Calculated properties

rev-vdW-DF2//r²SCAN+rVV10 run on dimerized Si(100)-(2×1) with one terminal Si-Cl bond per dimer atom, etch step (*Si)2(*SiCl)Si• + PF5(g) → (*Si)2(*SiCl)SiF + PF4(g) (the dangling bond taking F from PF5), cell area 1.18 nm² (remark: r2SCAN+rVV10 missed its lab check on barriers; semilocal DFT tends to lower or remove radicals' barriers) finished: ΔE‡ relative to the adsorbed reactants = 0.62 eV, transition-state energy relative to the separated reactants = 0.41 eV, activation energy of the reverse reaction starting from the adsorbed products = 0.96 eV, largest forward energy span between any two states of the reaction profile, including desorption = 0.62 eV
r²SCAN+rVV10 run on β-Si3N4(0001) substrate with reactive-site densities of 6.0 NH2/nm² and 6.0 NH/nm², reaction N-SiH2(NHtBu)* + NH2 → N-SiH2(NH2)* + NHtBu (ligand's substitution by a radical; following N-H* + SiH2(NHtBu)2 → N-SiH2(NHtBu)* + tBuNH2; the grafted Si is bonded to one NH of the surface), 1.50 nm² supercell (remark: not checked against measurements; a barrierless path may exist) finished: Ea from the start of the path = 0.06 eV, transition-state energy relative to the separated reactants = -0.23 eV, reverse reaction barrier relative to the adsorbed product state = 0.44 eV, maximum uphill energy along the full pathway through desorption, from any state to any later one = 0.40 eV
ωB97M-V//r²SCAN+rVV10 run on a-SiO2 with 4.1 F/nm², ligand transfer F* + AlCl3 → Cl* + AlFCl2, which hands Cl to a top Si atom (originally bonded to 3 O and 1 F), 1.45 nm² supercell (remark: r2SCAN+rVV10 missed its lab check on barriers; a higher saddle may lie on the way; one patch of a glass that a learned potential made; the surface is metastable, as it has a lower form) finished: intrinsic barrier from the adsorbed state = 1.10 eV, transition-state energy relative to the separated reactants = 0.20 eV, activation energy of the reverse reaction, measured from the adsorbed products = 0.85 eV, effective activation energy Ea,eff (largest uphill climb from any state to a later one, desorption included) = 1.22 eV
HSE06-D3(BJ)//r²SCAN+rVV10 run on Ge(001)-(2×1):H surface, apart from the reacting sites, reaction SiCl3* + H* → SiCl2* + HCl(g) (elimination from an adsorbed fragment; the group's Cl leaves with the other site's H, and its Si atom bonds to that site) at neighbouring atoms of two dimers in one row (Ge-SiCl3 and Ge-H), 2.56 nm² supercell (remark: not checked against measurements) finished: ΔE‡ = 2.90 eV, reverse reaction barrier relative to the adsorbed product state = 1.31 eV
HSE06-D3(BJ)//r²SCAN+rVV10 run on otherwise clean Si0.5Ge0.5(001)-(2×1) coherently strained to Si (−2.0% strain), reaction SiHCl* → SiCl* + H* (decomposition of an adsorbed fragment; the group's H moves to a surface Ge atom that is bonded to its site) bridging neighbouring atoms of two dimers in one row (Si and Si), 2.36 nm² supercell (remark: r2SCAN+rVV10 missed its lab check on barriers; one random arrangement of the alloy; the reference surface relaxed to a lower form) finished: ΔE‡ = 1.08 eV, reverse barrier height Eb,rev = 0.75 eV
r²SCAN on r²SCAN+rVV10 geometries run on glassy ZrO2, reaction Zr-O + H2S → Zr-SH + H-O of one molecule with one Zr-O bond, for the bond with the lowest-energy transition state found (remark: barely checked against measurements; a learned potential made the glass; probably about 0.2 eV too low, to judge by coupled cluster on molecules; the search is unsure in glasses with a metal; the molecule may have easier ways to react; the attacked bond doesn't fully break; includes the molecule's move from another atom, where it may react more easily) finished: reaction barrier measured from the molecule's most stable state beside the bond = 0.19 eV
ωB97M-V//r²SCAN+rVV10 run on otherwise H-terminated 3C-SiC(001)-(2×1) surface, reaction H2(g) + Cl* → H* + HCl(g) (exchange with a surface group; the two bonds swap partners) at a surface Si atom, H on an adjacent Si, 1.52 nm² surface cell (remark: not checked against measurements) finished: forward reaction barrier from the adsorbed state = 2.24 eV, transition-state energy relative to the separated reactants = 2.20 eV, reverse reaction barrier relative to the adsorbed product state = 1.56 eV
HSE06-D3(BJ)//r²SCAN+rVV10 run on fluorinated In2O3(111) surface of the bixbyite phase at a F coverage of 3.4 nm⁻², ligand transfer F* + Al(CH3)3 → CH3* + AlF(CH3)2, which hands CH3 to a top In atom (originally bonded to 3 O and 3 F), 1.78 nm² supercell (remark: r2SCAN+rVV10 missed its lab check on barriers; a higher saddle may lie on the way; the reagent may bind far more strongly at the surface's O) finished: intrinsic barrier from the adsorbed state = 1.15 eV, effective activation energy Ea,eff (largest uphill climb from any state to a later one, desorption included) = 2.57 eV
RPBE//r²SCAN+rVV10 run on (0001) surface of α-Al2O3, hydroxylated with 15.3 bridging OH per nm², reaction O-H* + GeH4 → O-GeH3* + H2 (first ligand exchange), cell area 1.37 nm² (remark: r2SCAN+rVV10 missed its lab check on barriers) finished: barrier height ΔE‡ referenced to the adsorbed reactant state = 2.39 eV, transition-state energy relative to the separated reactants = 2.51 eV, reverse barrier height measured from the adsorbed product state = 1.86 eV, maximum rise in energy from any state to a later one on the full reaction and desorption profile = 2.51 eV
HSE06-D3(BJ)//r²SCAN+rVV10 run on unpassivated GaAs(110) surface, etch step (*As)2(*AsH)GaF → the surface without it + GaF(g) (GaF leaving; once the site has reacted with 1 HF), cell area 1.35 nm² (remark: not checked against measurements; a spin crossing wasn't calculated; a structure isn't fully relaxed; it's only for a move to another site; its electronic state is in doubt; the saddle may be that of another motion) finished: E_act = 2.83 eV, activation energy of the reverse reaction starting from the adsorbed products = 1.10 eV
HSE06-D3(BJ)//r²SCAN+rVV10 run on clean (110)-oriented InP surface, reaction Ga(C2H5)3(g) → Ga(C2H5)2* + C2H5* (dissociative adsorption; Ga(C2H5)2 goes to the P atom and C2H5 to the In atom) at two top atoms that face each other across a trough (bare In and bare P), 1.47 nm² supercell (remark: r2SCAN+rVV10 missed its lab check on barriers) finished: forward reaction barrier from the adsorbed state = 0.10 eV, transition-state energy relative to the separated reactants = -1.58 eV, reverse barrier height Eb,rev = 0.06 eV, maximum uphill energy along the reaction pathway, from any state to any later one = 0.10 eV
r²SCAN+rVV10 run on glassy Zr2Al2O7, reaction Zr-O + NH3 → Zr-NH2 + H-O of one molecule with one Zr-O bond, at one representative 2.17 Å Zr–O bond, attacked Zr coordinated by 8 O, leaving O by 1 Al and 2 Zr at 97° and 112° to that bond (remark: barely checked against measurements; a learned potential made the glass; other bonds change too; probably about 0.2 eV too low, to judge by coupled cluster on molecules; the search is unsure in glasses with a metal; includes the molecule's move from another atom, where it may react more easily; the attacked bond doesn't fully break) finished: reaction barrier measured from the molecule's most stable state beside the bond = 2.49 eV
r²SCAN+rVV10 run on I-covered Ti(0001) (0.8 I atoms per nm² on the terrace), etch step *TiI3 + *I → TiI4(g) (the Ti is an adatom, and takes I from the terrace), 1.19 nm² supercell (remark: not checked against measurements; r2SCAN+rVV10's magnetism here may be an artefact) finished: kinetic barrier = 0.43 eV, activation energy of the reverse reaction, measured from the adsorbed products = 0.08 eV, effective activation energy Ea,eff (largest uphill climb from any state to a later one, desorption included) = 6.74 eV
ωB97M-V//r²SCAN+rVV10 run on Cl-passivated Ge(001)-(2×1), reaction SiH2(g) + Cl* → SiH2Cl* (insertion in a surface bond) at a surface Sn atom next to Ge, 2.56 nm² supercell (remark: not checked against measurements; a lower path may exist) finished: forward reaction barrier from the adsorbed state = 0.12 eV, reverse barrier height Eb,rev = 1.65 eV
RPBE//r²SCAN+rVV10 run on amorphous Ta2O5 with 4.7 OH per nm², reaction O-Ta(NtBu)(NEt2)2* + H2O → O-Ta(NtBu)(NEt2)(OH)* + HNEt2 (co-reactant's ligand exchange; following O-H* + Ta(NtBu)(NEt2)3 → O-Ta(NtBu)(NEt2)2* + HNEt2; the grafted Ta is bonded to one O of the surface), 1.27 nm² cell (remark: r2SCAN+rVV10 missed its lab check on barriers; one patch of a glass that a learned potential made; the starting surface has a lower form) finished: forward reaction barrier from the adsorbed state = 0.28 eV, transition-state energy relative to the separated reactants = -0.11 eV, reverse reaction barrier relative to the adsorbed product state = 0.65 eV, maximum uphill energy along the full pathway through desorption, from any state to any later one = 0.28 eV
HSE06-D3(BJ)//r²SCAN+rVV10 run on (11-20) face of alpha-AlF3, ligand transfer F* + Hhfac → hfac* + HF, which hands hfac to a top Al atom (originally bonded to 5 F), 1.39 nm² supercell (remark: r2SCAN+rVV10 missed its lab check on barriers) finished: intrinsic barrier from the adsorbed state = 1.40 eV, transition-state energy relative to the separated reactants = -0.18 eV, activation energy of the reverse reaction, measured from the adsorbed products = 0.38 eV